DFT results

orthorhombic Zn3Sn2O7 (#36) by r2SCAN → volume 11.1 Å3/atom